Calculated properties

At the r2SCAN on HSE06 geometries level, a missing Ge atom in zinc-blende SiGe [F-43m] (an ordered alloy, charge -1, spin 1/2, about Cs symmetry, nucleus: Si with 3 Ge at 2.42 to 2.46 Å, with the most spin) (remark: a lower, rearranged state exists; the state is in doubt; the ground state is unsure; the isotropic part lacks core polarization) shows a ²⁹Si isotropic hyperfine coupling constant of -385 MHz and an axial spin-dipolar term b of the ²⁹Si A-tensor (A∥ = a_iso + 2b) of -24.4 MHz.
At the r2SCAN level, Ge-doped InAs (F-43m, 5.6×10²⁰ cm⁻³, 3.12% of As sites substituted) (periodic array of neutral dopants, at the undoped r2SCAN+rVV10 lattice, no spin-orbit coupling) (remark: not checked against measurements) shows a hole Fermi energy measured down from the top of the valence band of 0.168 eV and a conduction band edge energy measured from the Fermi level of 0.271 eV.
According to rev-vdW-DF2//r2SCAN+rVV10, the reaction O-[C3H9Si]* + HfCl4 → O-HfCl3* + [C3H9Si]Cl at a full inhibitor layer of (dimethylamino)trimethylsilane (bound by SiMe3(NMe2) + H* → SiC3H9* + C2H7N; 2.7 per nm²) on amorphous MoO3 slab with a surface OH density of 4.1 per nm², modeling the native oxide on molybdenum (1.46 nm² cell) (remark: not checked against measurements; one patch of a glass that a learned potential made) has an energy of the adsorbed products relative to the separated reactants of 0.71 eV and an E(separated products) − E(separated reactants) of 0.19 eV.
According to B3LYP-D4/C-PCM, the third transition state in the aqueous cleavage of the Si-N bond of Si(NH2)3-NHBH2 (a cluster model of SiBN) by acid hydrolysis with H3O⁺ (3 further explicit waters, etchant at 1 mol/L, associative path; at this point: Si-O forms and 2 H transfers) has a length of the Si–N bond to the leaving group of 1.811 Å, an unsigned wavenumber of the imaginary mode of 1031 1/cm, an internuclear distance of the nascent Si–O bond of 1.959 Å and a ∠(forming bond, bond to LG) of 172 degrees.
At the B2GP-PLYP-D3(BJ)//ωB97X-D3(BJ) level, the gas-phase dissociative ionization e⁻ + MoCl3(OEt) → MoCl3 + OEt⁺ (rearranged) + 2 e⁻ (remark: not checked against measurements) shows a thermodynamic threshold (T = 0 K) of 9.77 eV.
According to r2SCAN, an O atom (bonded to 1 In and 2 Ga; 3.31 Å from the defect) at interstitial H (charge -1; as a hydroxyl; nearest metals Ga at 2.5 Å, Ga at 2.7 Å, In at 2.8 Å, In at 3.0 Å and Ga at 3.2 Å) in a-In–Ga–Zn–O with cation ratio In:Ga:Zn = 2:3:1 (remark: such values missed their lab check; a learned potential made the glass; it may ionize in a larger cell; metals trap two of the electrons, and in HSE06 such forms are almost never as stable as charge +1) has a ¹⁷O quadrupolar coupling constant C_Q of 5.91 MHz and a η (EFG) of 0.83.
At the PBEsol level, rock salt GaN with Mg on 12.5% of the cation sites and Ti on 12.5% of the cation sites (stress-free, one quasi-random Ga36Mg6Ti6N48 cell) (remark: the same calculation in r2SCAN+rVV10 missed its lab check) shows a ΔE relative to wurtzite of 502.5 meV per formula unit.
According to PBEsol, the step along [010] on the (100) surface of Al [Fm-3m] (unreconstructed, one layer high, from the vicinal (701) surface with terraces 14.1 Å wide) (remark: such dipoles came out smaller than the few measured ones) has a step-edge dipole p_step per unit cell along the step (positive if the work function drops) of 0.090 D.
At the PW6B95-D3(BJ)//ωB97X-D3(BJ) level, an intermediate local minimum on the PES of the gas-phase insertion AlH(CH3)2 + SiCl2 → Al(SiHCl2)(CH3)2 (singlet, with both the old and the new bonds, off the path) (remark: not checked against measurements) shows an enthalpy at 298 K with respect to the infinitely separated reactants of -133.6 kJ/mol.
According to CCSD(T)//ωB97X-D3(BJ), ion-pair production in the gas phase (e + ZrClBr3 → ZrBr3⁺ + Cl⁻ + e) (remark: not checked against measurements) has a thermodynamic threshold (T = 0 K) of 9.04 eV.
At the HSE06 level, Hf on Si's site in β-Si3N4 [P63/m] (remark: a charge may not be stable; a further charge may be stable; the carriers may be the host's own) shows a lowest value of q among the stable charge states of -4 e.
According to ωB97M-V/SMD//B3LYP-D4 with no outer waters and a literature proton hydration energy, the aqueous equilibrium [MoO2(OH)2(H2O)] + Cl⁻ + H⁺ ⇌ [MoO2Cl(OH)(H2O)2] (remark: not checked against measurements, and ωB97M-V/SMD's mean absolute error on binding constants is 8.1 log units) has a decimal logarithm of the equilibrium constant K at 25 °C of 2.8 and a standard Gibbs free energy of reaction at 25 °C of -15.9 kJ/mol.
According to r2SCAN-D4/SMD//B3LYP-D4, the H3PO4-aided reaction of Si(NHSiH3)2F-NHSiH3 (SiN cluster model) with liquid water to break the Si-N bond (3 further explicit waters, etchant at 1 mol/L, associative path) (remark: this method missed its lab check) has a ΔG‡ of TS4 measured from the separated reactants (Si–O bond-forming step, 25 °C) of 32.8 kJ/mol, a G(INT4, adduct) − G(separated reactants) at 25 °C of 4.9 kJ/mol, a Gibbs energy change from the isolated reactants to the fifth transition state (H transfer) at 25 °C of 0.7 kJ/mol, a ΔG for forming the fifth intermediate, an adduct, from the separate reactants at 25 °C of -8.0 kJ/mol, a Gibbs energy of the sixth transition state relative to the separated reactants (Si-O breaks and H transfer, 25 °C) of 27.8 kJ/mol and a G(Int6, adduct) − G(separated reactants) at 25 °C of 8.1 kJ/mol.
At the PBE0-D3(BJ)//ωB97X-D3(BJ) level, the reaction AlO(OH)(g) → AlO(g) + OH(g) (remark: not checked against measurements) shows a D_0 of 4.57 eV.
According to RPBE//rev-vdW-DF2, HCN* on the Mo/N-terminated β-Mo2N(001) surface (remark: the same calculation in rev-vdW-DF2 missed its lab check on binding energies) has a ΔG_ads (harmonic approximation, 200 °C, 10 Pa) of -0.30 eV, a ΔG_ads (harmonic approximation, 300 °C, 10 Pa) of -0.05 eV and a ΔG_ads (harmonic approximation, 400 °C, 10 Pa) of 0.20 eV.
According to r2SCAN+rVV10, a free-standing ZrO2 slab (parent phase: tetragonal P42/nmc, orientation: (001), cation layers: 6) (indexed on a 3.6 × 3.6 × 5.2 Å cell, at -1.5% biaxial strain, bare) (remark: not checked against measurements; the k-mesh can miss a band edge) has an E_vac − E_VBM averaged over both surfaces of 7.80 eV, a χ (mean of both faces) of 3.73 eV and a computed energy gap (counting any surface states) of 4.1 eV.